GeSi4 in I4_1/amd, (001)-oriented surface, hydrogen-terminated film, 6.8 Å thick by LAK -> ionization energy 5.47 eV
KCdSbCl6 in P312, (11-20)-oriented surface, 3.4 Å slab by N12 -> ionization energy 6.72 eV
BaHAt in P4/nmm, (100)-oriented surface, 7.1 Å slab by GGA-PBEsol -> ionization energy 4.57 eV
MgCd2Se3 in Imm2, (010)-oriented surface, 6.4 Å slab by PBEsol+D3(BJ) -> ionization energy 5.97 eV
Sn3S2Se4, ultrathin sheet by LDA -> ionization energy 6.24 eV
Zr3TiO8 in Cmmm, (010) surface, 10.2 Å film by r2SCAN+D3(BJ)-ATM -> ionization energy 7.05 eV
In2Po5 in C2/m, ultrathin sheet, 2-layer stack by TASK -> ionization energy 4.67 eV
MoGaO4 in I4_1md, (110)-oriented surface, 6.9 Å slab by HSE -> ionization energy 6.20 eV
Tl2ZrBr6 in R-3, ultrathin sheet, 3-layer stack by HSE -> ionization energy 7.34 eV
In3GaP2Sb2 in R3m, (11-20)-oriented surface, 10.8 Å slab by r²SCAN -> ionization energy 5.01 eV
Y2ScN3 in Immm, (010)-oriented surface, 9.5 Å slab by r2SCAN+SOC -> ionization energy 3.31 eV
Hf2N2Se in P63/mmc, (11-20) surface, 3.6 Å film by MS-PBEl -> ionization energy 5.60 eV
K3F2Br in Immm, (010) surface, 13.1 Å film by GGA-PBEsol -> ionization energy 5.07 eV
Ba2CdAsBi in Cmc2_1, (110)-oriented surface, 18.3 Å slab by HISS -> ionization energy 2.90 eV
CsMnBr3 in P63/mmc, (10-10) surface, 19.6 Å film by r²SCAN (remark: not the ground state) -> ionization energy 5.02 eV
MgCuP in P6_3mc, (11-20)-oriented surface, 3.9 Å slab by HSE -> ionization energy 4.46 eV
KAuCl2 in C2/m, (010)-oriented surface, 14.8 Å slab by r²SCAN -> ionization energy 6.15 eV
SnPtS2Se2, neutral sulfur-on-selenium antisite defect (next to 1 Pt and 2 Sn) in a sheet, 36-atom supercell by HSE (remark: doubtful) -> ionization energy 6.12 eV
gallium vanadate in C2/m, (001)-oriented surface, 6.2 Å slab by HISS -> ionization energy 8.51 eV
Pb3Sn2Se2Te3 in C2/m, (100)-oriented surface, 12.8 Å slab by HSE -> ionization energy 4.49 eV
Na3BrI2 in Immm, (100) surface, 11.0 Å film by GGA-PBEsol -> ionization energy 5.65 eV
Sr2Zn2GeSn in P-6m2, (11-20)-oriented surface, 4.5 Å slab by GGA-PBEsol -> ionization energy 3.17 eV
CsAcTe2 in R-3m, (11-20)-oriented surface, 7.2 Å slab by GGA-PBEsol -> ionization energy 3.90 eV
Ba2Cu2O3, (100) slab, thickness ≈ 13 Å, indices referred to the ordered cell, Pb substituted for the outermost Ba by LDA -> ionization energy 4.61 eV